First-principles data

[PBEsol] TiScSr2O6 in #12: density of states within about 0.4 eV of the Fermi level = 0.620 states/eV per atom, spin polarisation near the Fermi level = -27.88 %, largest spin moment on one atom = 0.148 μB
[r2SCAN] In6PtSr2 in #164, (10-10) slab, film 11.2 angstroms in thickness: work function = 3.07 eV
[r2SCAN] AlAg2F5, (010)-oriented film, thickness ≈ 14 Å, indices referred to the ordered cell, Br substituted for the outermost F: electron affinity = 5.81 eV
[LDA] CdHgSSe in P3m1, (11-20) surface, 6.3 Å film (remark: doubtful: it includes the strain energy of another functional's geometry): surface energy = 0.37 J/m²